Computed values

WC run on MoAsP in C2/m finished: E_f = -0.37 eV/atom
DFT-LDA run on Sr2SeH2 in P-3m1 finished: E_f = -1.22 eV/atom
OFR2 run on NiAuIn in Imma finished: E_f = -0.17 eV/atom
r2SCAN+D3(BJ) run on Hg2GeO4 in Fddd finished: E_f = -1.03 eV/atom